DFT results

InGaAl2S6 (R3) by DFT (PBE) → direction-averaged hole mass m_h (harmonic mean) 0.649 m_e
TiO2(B), +3.6% uniaxial deformation along [001], cell otherwise fixed by AM05 → direction-averaged hole mass m_h (harmonic mean) 3.544 m_e, strain energy per atom 12.56 meV atom⁻¹, axial stress under uniaxial loading (tensile positive) 8.677 GPa; vs experimental value: unstrained TiO2 (anatase, I41/amd): hole mass 0.8 m_e (298 K)
InBN2 (P3m1, trigonal) by rSCAN → direction-averaged hole mass m_h (harmonic mean) 0.390 m_e
YAlSi2O7 (C2/m, monoclinic) by revTPSS (remark: doubtful) → direction-averaged hole mass m_h (harmonic mean) 2.342 m_e
ScBa2NbO6 (Amm2, orthorhombic) by RPBE → direction-averaged hole mass m_h (harmonic mean) 1.721 m_e
NaBiHf2O6 (P4mm, tetragonal) by DFT (r2SCAN) (remark: doubtful) → direction-averaged hole mass m_h (harmonic mean) 1.804 m_e
ordered Ba0.5Sr0.5TiO3 (Cm, monoclinic) by DFT (PBEsol) (remark: doubtful) → direction-averaged hole mass m_h (harmonic mean) 1.137 m_e
ordered Hf0.5Zr0.5Br4 (P2, monoclinic) by PBE+D3(BJ) (remark: doubtful) → direction-averaged hole mass m_h (harmonic mean) 1.328 m_e
CSi5N8 (F-43m) by DFT (PBEsol) (remark: doubtful) → direction-averaged hole mass m_h (harmonic mean) 0.715 m_e
Y2GaInN4 (I-4m2) by DFT (PBEsol) → direction-averaged hole mass m_h (harmonic mean) 0.823 m_e
ordered AlAs0.25Sb0.75 (Amm2, orthorhombic) by PBE+D3(BJ) → direction-averaged hole mass m_h (harmonic mean) 0.185 m_e, G_VRH 32.60 GPa, polycrystalline Young's modulus (Hill) 82.09 GPa
SnTeO4 (Cmmm, orthorhombic) by DFT (LDA) → direction-averaged hole mass m_h (harmonic mean) 0.615 m_e
SiCO4 (Cmmm, orthorhombic) by PBE+D3(BJ) → direction-averaged hole mass m_h (harmonic mean) 1.482 m_e
spinel CdY2Se4 (Fd-3m) by DFT (PBEsol) → direction-averaged hole mass m_h (harmonic mean) 0.314 m_e
InGaO3 II by DFT (LDA) → direction-averaged hole mass m_h (harmonic mean) 1.574 m_e
Tl2Te5 (I4/m, tetragonal) by SCAN → direction-averaged hole mass m_h (harmonic mean) 0.272 m_e
Be3ZnO4 (Amm2, orthorhombic), +2.25% axial strain in the [010] direction by DFT (PBEsol) → direction-averaged hole mass m_h (harmonic mean) 1.293 m_e
ordered Ga0.5Al0.5P0.75As0.25 (Pm, monoclinic), +3.6% biaxial (100) strain at constant perpendicular cell length by PBE+D3(BJ) → direction-averaged hole mass m_h (harmonic mean) 0.230 m_e, strain energy per atom 32.50 meV atom⁻¹, direction-averaged in-plane stress σ_ip (positive for tension) 6.345 GPa
ordered KTa0.5Nb0.5O3 (P4/mmm, tetragonal), [100]–[001] shear strain: +3.6% by AM05 (remark: doubtful) → direction-averaged hole mass m_h (harmonic mean) 1.499 m_e
GeSiN2O (Cc, monoclinic) by DFT (r2SCAN) (remark: doubtful) → direction-averaged hole mass m_h (harmonic mean) 5.117 m_e
Sr2HfSnO6 (I4/m, tetragonal), -2% axial strain in the [110] direction by DFT (r2SCAN) (remark: doubtful) → direction-averaged hole mass m_h (harmonic mean) 1.980 m_e
PbCaTi2O6 (I-42m, tetragonal), in the unit cell of PbCaHf2O6 by DFT (PBE) (remark: doubtful) → direction-averaged hole mass m_h (harmonic mean) 1.838 m_e
Pb3ZrTi2O9 (Cm), +1% biaxial strain in the (001) plane by WC → direction-averaged hole mass m_h (harmonic mean) 0.552 m_e
GeSi3C4 (P3m1), -0.75% uniaxial strain along [0001] by WC → direction-averaged hole mass m_h (harmonic mean) 0.642 m_e
ordered Ga0.5Al0.5Sb (Pmn2_1, orthorhombic) by DFT (PBEsol) → direction-averaged hole mass m_h (harmonic mean) 0.099 m_e
CdSnPbCl6 (P312, trigonal) by WC (remark: doubtful) → direction-averaged hole mass m_h (harmonic mean) 0.840 m_e
Cs2InBiF6 (Fm-3m, cubic) by PBEsol+D3(BJ) → direction-averaged hole mass m_h (harmonic mean) 0.269 m_e
ordered InGa0.5Al0.5O3 (P-6m2, hexagonal) by DFT (PBE) → direction-averaged hole mass m_h (harmonic mean) 1.800 m_e
Mg3CdZn2O6 (Cm, monoclinic) by LAK (remark: doubtful) → direction-averaged hole mass m_h (harmonic mean) 1.143 m_e
KBiTi2O6 (Fm-3m, cubic) by DFT (PBE) (remark: doubtful) → direction-averaged hole mass m_h (harmonic mean) 1.447 m_e
Ba2ZrSnO6 (P4/mmm, tetragonal) by MS2 (remark: doubtful) → direction-averaged hole mass m_h (harmonic mean) 1.335 m_e
Al3N2P (Amm2, orthorhombic) by PBE+D3(BJ)+SOC (remark: doubtful) → direction-averaged hole mass m_h (harmonic mean) 0.477 m_e